| Formula | System | Functional | Work function [eV] |
|---|---|---|---|
| NbS₂ (niobium sulfide) | two-dimensional crystal, parallel bilayer, S-on-S stacking | DFT (LDA) | 6.3 |